CuS₃Ta (Pnma) by PBE → ΔHf -0.8 eV/atom
MgO₄V₂ (I4₁/amd) by r²SCAN → ΔHf -2.8 eV/atom